First-principles data

| compound | space group | case | functional | remark | largest shift of a host atom [Å] |
|---|---|---|---|---|---|
| Ca-Au-Ag-In compound Ca3Au2AgIn3 | P31m, trigonal | neutral Au antisite on the In site, 27-atom cell | r2SCAN | - | 0.141 |
| Hf-Cu-Zn compound Hf4CuZn | P4/mcc, tetragonal | neutral Hf antisite on the Cu site, 24-atom cell | r2SCAN | - | 0.092 |
| CsSnGaF6 | P1 | neutral H interstitial, 27-atom cell | PBEsol | - | 0.284 |
| TlHgInCl6 | P312 | neutral In interstitial, 27-atom cell | r2SCAN | - | 3.133 |
| Pd-Cu-Ga compound Pd4Cu3Ga | I4/mmm, tetragonal | neutral C interstitial, 32-atom cell | r2SCAN | - | 0.305 |
| GaAl2N2P | P3m1, trigonal | neutral native P interstitial, 24-atom cell | r2SCAN | - | 0.807 |
| rubidium copper chloride RbCuCl3 | I4/mmm, tetragonal | neutral O interstitial, 30-atom cell | r2SCAN | - | 0.668 |
| Co-Cu-In compound CoCuIn2 | P4/mmm, tetragonal | neutral In antisite on the Cu site, 32-atom cell | r2SCAN | - | 0.198 |
| barium hafnium manganese oxide Ba3Hf2MnO9 | P-3m1, trigonal | neutral H interstitial, 30-atom cell | HSE06 | - | 0.249 |
| lanthanum indium oxide LaInO | P4/nmm, tetragonal | neutral H interstitial, 24-atom cell | r2SCAN | - | 0.265 |
| AgTlRhF6 | P312 | neutral Cu interstitial, 27-atom cell | r2SCAN | - | 3.450 |
| hafnium zirconium niobium nitride HfZr3NbN5 | I4mm, tetragonal | neutral C interstitial, 50-atom cell | r2SCAN | - | 0.274 |
| strontium calcium yttrium selenide SrCa2YSe4 | P2/m, monoclinic | neutral native Sr interstitial, 32-atom cell | r2SCAN | - | 2.456 |
| PdBiSe | P213 | neutral H interstitial, 24-atom cell | r2SCAN | - | 0.127 |
| Mn-Co-Al compound MnCo2Al4 | R-3m, rhombohedral | neutral native Al interstitial, 42-atom cell | PBEsol | - | 0.337 |
| SnPtS2Te2 | Pm, monoclinic | neutral native Te interstitial, 24-atom cell | r2SCAN+D3(BJ) | - | 2.158 |
| HfCr3Ge2 | P63/mmc | neutral C interstitial, 36-atom cell | PBEsol | doubtful | 0.391 |
| molybdenum germanide Mo2Ge3 | C2/m, monoclinic | neutral native Mo interstitial, 30-atom cell | r2SCAN | - | 1.758 |
| Ga6Al2NP7 | Cm, monoclinic | neutral native Al interstitial, 48-atom cell | r2SCAN | - | 0.179 |
| Ni-Cu-Al compound NiCu5Al6 | Cmmm, orthorhombic | neutral Cu vacancy (site 2 of 3), 36-atom cell | r2SCAN | - | 0.125 |
| Sc-Ag-Zn-Al compound Sc4Ag2ZnAl | R-3m, rhombohedral | neutral Ag antisite on the Al site, 32-atom cell | r2SCAN | - | 0.052 |
| CaSn2S5 | Pmmn | neutral Sn interstitial, 32-atom cell | r2SCAN+D3(BJ) | - | 2.064 |
| potassium nickel bromide K2NiBr5 | I4mm, tetragonal | neutral H interstitial, 32-atom cell | PBEsol | - | 0.311 |
| carbon nitride imide (HC2N3) | - | neutral Li interstitial, 72-atom cell | PBEsol | - | 0.811 |
| lanthanum iron aluminum silicide La3FeAl3Si2 | P31m, trigonal | neutral La vacancy, 27-atom cell | r2SCAN | - | 0.151 |
| niobium cobalt telluride NbCo2Te3 | P21/m, monoclinic | neutral native Co interstitial, 24-atom cell | r2SCAN+rVV10 | - | 0.107 |
| Cu2Zn3 | Fdd2 | neutral C interstitial, 30-atom cell | r2SCAN | doubtful: the result may have an error that comes from the set-up or the analysis | 0.951 |
| strontium magnesium nitride SrMg2N2 | P4mm, tetragonal | neutral Li interstitial, 30-atom cell | r2SCAN | - | 0.406 |
| Ca2Ag5Zn2 | P4/mmm | neutral Ag vacancy (next to 2 Zn), 36-atom cell | r2SCAN | - | 0.379 |
| Ga-Sn-Bi compound Ga2Sn2Bi | I4/mmm, tetragonal | neutral native Ga interstitial, 25-atom cell | r2SCAN | - | 0.531 |
| Ga2SSe2 | Cm, monoclinic | neutral H interstitial, 30-atom cell | r2SCAN | - | 0.114 |
| Ir-Al compound Ir2Al3 | P-3m1, trigonal | neutral native Al interstitial, 45-atom cell | r2SCAN | - | 0.283 |